compound	symmetry	theory	result
Bi2Te3-type indium sesquitelluride	R-3m, rhombohedral	r2SCAN+rVV10	mean interband ε″ (800–2500 nm) 11
Cs3BP2	C2/c, monoclinic	r2SCAN+rVV10	second-order elastic constant C44 9.1 GPa; second-order elastic constant C55 8.7 GPa; second-order elastic constant C66 7.0 GPa; second-order elastic constant C15 -3.4 GPa; second-order elastic constant C25 2.6 GPa; second-order elastic constant C35 1.1 GPa
Mg6FeGa2	P-62m, hexagonal	r2SCAN	net magnetization 0.0 μB per atom
La2MgCu4Zn3	P-4m2, tetragonal	r2SCAN	average La Bader charge 1.47 e; average Mg Bader charge 1.41 e; average Cu Bader charge -0.81 e; average Zn Bader charge -0.37 e
CrPdPt3	C2/m, monoclinic	r2SCAN	maximum spin moment within an atomic sphere 2.92 μ_B
K3TlAs2	Ibam, orthorhombic	r2SCAN+rVV10	distance between the nearest thallium and arsenic atoms 2.80 Å; distance between the nearest potassium and arsenic atoms 3.29 Å
C10H10N4	P-1	r2SCAN + SOC	valence-band spin splitting 0.00 meV; k-linear spin-splitting coefficient of the valence band 0.00 eV Å; conduction-electron spin splitting 0.00 meV; conduction-band spin-splitting coefficient α 0.00 eV Å
Cu2HgGeTeS3	Cm, monoclinic	r2SCAN	Bader volume averaged over Cu sites 14.6 Å^3; Bader volume averaged over Hg sites 25.1 Å^3; Bader volume averaged over Ge sites 15.4 Å^3; Bader volume averaged over Te sites 32.8 Å^3; Bader volume averaged over S sites 24.3 Å^3